Calculated properties

DFT-PBE run on gold(III) oxide (Au2O3) (Fdd2, No. 43) finished: theoretical least direct gap = 1.13 eV
r2SCAN+rVV10 run on Fe2BeSi2 (P4/mmm, No. 123) finished: theoretical band gap = 0.00 eV